rVV10 predicts that C$_{10}$H$_{10}$O$_4$Te$_2$ [P-1] (P = 0.5 GPa) has a calculated smallest direct gap of 2.403 eV. RS-DDH gives ordered WTe$_{1.25}$S$_{0.75}$ [Cm] a calculated smallest direct gap of 1.363 eV. HSE06+D3 gives AlSBr [P2$_1$/m] a calculated smallest direct gap of 4.213 eV. rev-vdW-DF2 gives In$_2$GaTeSe$_2$ [Cm] (remark: doubtful: the gap is so narrow that the bands may be crossed or inverted) a calculated smallest direct gap of 0.115 eV.